DFT results

Ti2Ag (I4/mmm) was studied in EAM (force field), where its volume equals 17.9 Å³ per atom.
ordered In0.75Al0.25As0.75Sb0.25 (Pmm2, #25) was studied in PET-MAD-S 1.6 (machine-learned potential), where its shear modulus (Hill average) equals 27.16 GPa, its Young's modulus (Hill average) equals 69.92 GPa, its Poisson's ratio (Hill average) equals 0.287, its Vickers hardness (empirical estimate) equals 4.101 GPa, its longitudinal speed of sound in a polycrystal equals 4.159 km/s and its transverse speed of sound in a polycrystal equals 2.272 km/s.
V2Os (P-3m1) was studied in HSE06 hybrid DFT, where its density of states within about 0.2 eV of the Fermi level equals 0.334 states/eV per atom, its shear modulus (Hill average) equals 154.9 GPa, its Young's modulus (Hill average) equals 396.0 GPa, its elastic constant C11 equals 496.0 GPa, its elastic constant C12 equals 181.3 GPa and its elastic constant C13 equals 212.9 GPa.
ordered Y3Al0.5Ga0.5N (Fm-3m, #225) was studied in HSE06 hybrid DFT, where its volume equals 21.4 Å³ per atom.
Within DFT (PBEsol), CaZn3Se4 (Pm, #6) (remark: without LO-TO splitting) is found to have a highest zone-center phonon frequency of 257 cm⁻¹.
ordered Mg0.25Hg0.75S (C2/m, #12) was studied in r2SCAN meta-GGA (remark: without LO-TO splitting), where its highest zone-center phonon frequency equals 335 cm⁻¹.
Within HSE06 hybrid DFT, ordered K3AgI0.5Br1.5 (C2, #5) is found to have a mean distance from the Ag site to its 6 nearest neighbours of 3.514 Å.
Within PET-OMAD-S (machine-learned potential), ordered Cd0.8Mg0.2S0.8Se0.2 (R3m, #160) ((11-20) in-plane biaxial strain of +0.8%) is found to have a volume of 25.1 Å³ per atom.
Zn4AsPN6 (Cm) (-1% biaxial strain in the (010) plane) was studied in r2SCAN meta-GGA, where its longest distance from P to its first shell of neighbours equals 1.707 Å and its strain normal to the (010) plane equals 0.727 %.
ScB3N4 (P-4m2, #115) was studied in HSE06 hybrid DFT (remark: without LO-TO splitting), where its highest zone-center phonon frequency equals 1131 cm⁻¹.
Pb2Se3 (R-3m, #166) was studied in HSE06 hybrid DFT (remark: doubtful: it includes the strain energy of another functional's geometry), where its formation energy equals -0.23 eV per atom.
YHf2N3 (P-3m1) was studied in HSE03+SOC, where its density of states within about 0.2 eV of the Fermi level equals 0.222 states/eV per atom.
Within DFT (PBEsol), Pb2CaSbBr2Cl (P4/mmm, #123) is found to have a volume of 33.0 Å³ per atom.
Within r2SCAN meta-GGA, MnPtCoNi5 (P4/mmm, #123) is found to have a volume of 11.6 Å³ per atom.
ordered In0.4Ga0.4Al0.2As (I-4m2, #119) ((001) in-plane biaxial strain of +1.6%) was studied in r2SCAN meta-GGA (remark: without LO-TO splitting), where its highest zone-center phonon frequency equals 356 cm⁻¹.
SrLa2InN (P4/mmm, #123) was studied in DFT (PBEsol), where its density of states within about 0.4 eV of the Fermi level equals 0.628 states/eV per atom.